First-principles data

r2SCAN+rVV10//rev-vdW-DF2 gives PtCl2(CO)2 on Si-terminated PtSi(011) (cell axes b < a < c) pre-covered with 17.7 Pt/nm² (simulation cell of 1.58 nm² in the surface plane) (remark: the same calculation in rev-vdW-DF2 missed its lab check on clean surfaces; the surface itself rearranges; an adsorbed state may be short-lived) a surface binding energy of the adsorbate, E_b (negative if bound) of -2.97 eV.

r2SCAN+rVV10//rev-vdW-DF2 gives AlCpCl2 adsorbed on Al-terminated D023-ZrAl3(110) (remark: the same calculation in rev-vdW-DF2 missed its lab check) a surface binding energy of the adsorbate, E_b (negative if bound) of -2.31 eV and an E_form using solid Al and CH4, HCl and H2 gases as references of 1.90 eV.

RPBE-D3//r2SCAN+rVV10 predicts that WCl5 on aminated monoclinic-phase HfO2(001), 3.8 μ₂-NH2 and 3.8 μ₂-OH per nm² (coverage 0.95 × 10¹⁴ cm⁻², molecular state) (remark: not checked against measurements; partly dissociated, with a bond stretched by over 18%; the surface is metastable, as it has a lower form) has an adsorption energy, negative when adsorption is favourable of -1.45 eV.

RPBE-D3//r2SCAN+rVV10 gives GaMe3 adsorbed on amorphous Si3N4 with 4.3 F and 4.3 NH per nm² (coverage 0.86 × 10¹⁴ cm⁻², molecular state) (remark: not checked against measurements; one small patch, and a learned potential made the glass; the surface is metastable, as it has a lower form) an adsorption energy, negative when adsorption is favourable of -0.65 eV.

optB88-vdW//rev-vdW-DF2 predicts that CuI adsorbed on Al/Cu-terminated η2-CuAl(001) (axes b < c < a) (remark: the same calculation in rev-vdW-DF2 missed its lab check) has a surface binding energy of the adsorbate, E_b (negative if bound) of -3.33 eV and an E_f [reference phases: Cu(s), HI(g), H2(g)] of -1.74 eV.

rev-vdW-DF2//r2SCAN+rVV10 predicts that trisilylamine adsorbed on Si(110), with one H on each top Si atom (coverage 0.80 × 10¹⁴ cm⁻², molecular state) (remark: not checked against measurements) has an adsorption energy, negative when adsorption is favourable of -0.39 eV.

rev-vdW-DF2 gives Al(CH3CH(CH2)CH3)3 adsorbed on Al/Ni-terminated NiAl(110) precovered with 1.8 PF3 per nm² (1.64 nm² cell) (remark: this method missed its lab check on clean surfaces; an adsorbed state may be short-lived) a surface binding energy of the adsorbate, E_b (negative if bound) of -1.48 eV.

rev-vdW-DF2//r2SCAN+rVV10 gives GeH4-adsorbed slab of hydroxylated β-Ga2O3(010) with 5.8 terminal OH and 5.8 bridging OH per nm² (coverage 0.73 × 10¹⁴ cm⁻², molecular state) (remark: not checked against measurements) an adsorption energy, negative when adsorption is favourable of -0.25 eV.

optB88-vdW//rev-vdW-DF2 predicts that SiCl3I on the mixed cobalt/silicon-terminated CoSi2 (110) surface (remark: the same calculation in rev-vdW-DF2 missed its lab check) has a surface binding energy of the adsorbate, E_b (negative if bound) of -0.79 eV and an E_form using HCl, SiH4, HI and H2 gases as references of -3.88 eV.

vdW-DF2 predicts that O2(ads) on clean Au(111) (coverage 0.86 × 10¹⁴ cm⁻², molecular state) (remark: the same calculation in r2SCAN+rVV10 missed its lab check; the real surface's reconstruction is left out) has an adsorption energy, negative when adsorption is favourable of -0.13 eV.

rev-vdW-DF2 gives Ni(CH2CHCH2)2 adsorbed on Ni-terminated δ-Ni2Si(100) (axes b < a < c) precovered with 22.9 Ni per nm² (simulation cell of 1.05 nm² in the surface plane) (remark: this method missed its lab check on clean surfaces; close to its periodic image, so may depend on the cell's size; an adsorbed state may be short-lived) a surface binding energy of the adsorbate, E_b (negative if bound) of -3.64 eV and an adsorption energy relative to that on the clean surface (positive = destabilized) of -0.59 eV.

r2SCAN+rVV10//rev-vdW-DF2 predicts that Ir(acac)3 adsorbed on Si-precovered Ir(211) (2.2 Si/nm²) (1.82 nm² cell, acac: acetylacetonate) (remark: the same calculation in rev-vdW-DF2 missed its lab check on clean surfaces) has a surface binding energy of the adsorbate, E_b (negative if bound) of -3.72 eV and an adsorption energy relative to that on the clean surface (positive = destabilized) of 0.27 eV.

rev-vdW-DF2 predicts that adsorbed CH4 on Al-terminated Al3Ta(110) carrying 17.9 pre-adsorbed Ta per nm² (simulation cell of 1.4 nm² in the surface plane) (remark: this method missed its lab check on clean surfaces) has a surface binding energy of the adsorbate, E_b (negative if bound) of -0.29 eV.

ωB97M-V//r2SCAN+rVV10 gives EtOH adsorbed on fluorinated α-Al2O3(0001), with 5.1 terminal F and 5.1 bridging F per nm² (coverage 0.73 per nm², intact) (remark: not checked against measurements; a bond of the surface opens) an adsorption energy, negative when adsorption is favourable of -1.68 eV.

rev-vdW-DF2 predicts that SiH3N(CH3)2* on Ni/Si-terminated NiSi(111) with 1.9 EtCp/nm² (simulation cell of 1.54 nm² in the surface plane) (remark: this method missed its lab check on clean surfaces) has a surface binding energy of the adsorbate, E_b (negative if bound) of -0.74 eV.

r2SCAN+rVV10//rev-vdW-DF2 gives adsorbed HCl on Si-terminated TaSi2(10-12) carrying 9.2 pre-adsorbed Cl per nm² (simulation cell of 1.53 nm² in the surface plane) (remark: the same calculation in rev-vdW-DF2 missed its lab check on clean surfaces; the surface itself rearranges; the layer has a lower arrangement that the search missed; may include a further rebuilding of the surface; the layer is metastable) a surface binding energy of the adsorbate, E_b (negative if bound) of -0.22 eV and an adsorption energy relative to that on the clean surface (positive = destabilized) of 0.02 eV.